Computed values

[DFT (PBEsol)] Ru monomer on W(110) with a quarter of the first-layer atoms replaced by Mn (remark: the added element's arrangement is assumed): nearest-neighbor W distance at the saddle point of the minimum-barrier hop = 2.32 Å, hTS of the easiest hop (zero at the clean surface's outermost atom) = 1.84 Å, q_Bader at the saddle point of the easiest hop = -0.52 e, adatom local spin magnetic moment, magnitude, by Hirshfeld analysis at the saddle of the minimum-barrier hop = 0.12 μB